First-principles data

| Compound | Space group | Functional | L* | a* coordinate in CIELAB color space | Color parameter b* | C*ab |
|---|---|---|---|---|---|---|
| CuHf2As3 | P-4m2 | DFT (r2SCAN) | 75 | -2 | 9 | 9 |
| Al2PtIrSr | P4/nmm | DFT (r2SCAN) | 82 | 0.00 | 3 | 3 |
| RuSi | Pnma | DFT (r2SCAN) | 73 | 0.00 | -1 | 1 |
| Zr2NbZn | P4/mmm | DFT (r2SCAN) | 77 | 1 | -3 | 3 |
| InNi4Zr | F-43m | DFT (r2SCAN) | 78 | -1 | -3 | 3 |
| MgAlB4 | Pbam | DFT (r2SCAN) | 78 | 0.00 | 30 | 30 |
| ZrRh2Si | Cmcm | DFT (r2SCAN) | 79 | 0.00 | 3 | 3 |
| AgSrSb2 | Pnma | r2SCAN+rVV10 | 70 | -5 | 12 | 13 |